HSE06-D3(BJ)//r2SCAN+rVV10 with a CCSD(T) cluster correction gives the etch step (*CH2)SiF(CH3)2 + HF(g) + H2O(g) → *CH3 + H2O(g) + SiF2(CH3)2(g) (HF breaking the last Si-C back bond, with H2O as the proton's relay) on α-cristobalite SiO2(101) with 4.9 single silanols per nm² (1.63 nm² cell) (remark: r2SCAN+rVV10 missed its lab check on barriers) a forward barrier from the adsorbed state of 2.21 eV, a transition-state energy relative to the separated reactants of 1.05 eV and an E(TS) − E(adsorbed products) of 3.15 eV.